PBE+D3(BJ) predicts that a neutral molybdenum monovacancy in ordered W0.5Mo0.5S1.5Se0.5 in P3m1 (24-atom cell) (remark: doubtful: the moment doesn't fit the electron count, so bands are partly filled on this k-mesh) has a net spin magnetization integrated over the cell of 1.812 Bohr magnetons and a maximum local spin moment of 0.242 Bohr magnetons.
SevenNet-0+D3(BJ) (machine-learned potential) predicts that a neutral S vacancy (site 3 of 3) in La3AgGeS7 in P63 (24-atom cell, from the pure elements) has a formation enthalpy of 1.91 eV.
DFT-PBE gives sulfur replacing phosphorus in Al2NP in C222 (under +0.8% of biaxial strain in the (110) plane (on the ordered crystal's own axes), 1 in 8) an energy of substitution of -1.23 eV.
DFT-PBEsol predicts that a (101) slab of ruthenium nickel silicide RuNiSi4 in P4/mmm (6.4 Å film) has a mean nearest-neighbor separation of 2.312 Å, a slab thickness d between the centres of the outermost atoms of 4.488 Å and a minimum nearest-neighbour distance of 2.256 Å.
DFT-r2SCAN predicts that a neutral Li interstitial in InAl5As6 in P1 (24-atom cell) has a computed maximum gap around the Fermi energy of 1.748 eV and a computed energy gap between occupied and unoccupied states of 0.000 eV.
DFT (LDA) predicts that Sb substituting for Te (site 3 of 7) in Mo4SeTe7 in P3m1 (1 in 21) (remark: doubtful: it includes the strain energy of another functional's geometry) has an energy of substitution of 1.02 eV.
WC gives Ga4Sb3P in P-43m a N(E) within ~0.4 eV of EF of 0.063 states/eV per atom.
DFT-PBEsol gives the strontium zirconium tin oxide Sr2ZrSnO6 in P4/mmm a largest normal-mode wavenumber at the simulation cell's Brillouin-zone center of 808.5 cm-1.
PBE+D3 gives K2Na3Ag3Se4 in Cm a CBM effective mass of 0.25 m_e.
PBE0@PBE predicts that a theta-Al2O3(110) slab (11.4 Å film) has a computed Eg (direct) of 5.843 eV. When bulk Al2O3 (α, R-3c) is measured, the band gap is 8.7 eV (single crystal).
DFT-PBE predicts that Cd2BiSbGa2S8 in C2 has a formation energy of -0.44 eV/atom.
RPBE predicts that an ordered Sn0.5Ge0.5O2(001) slab in P21/c (4.9 Å film) has a conduction band minimum below the vacuum level of 5.97 eV.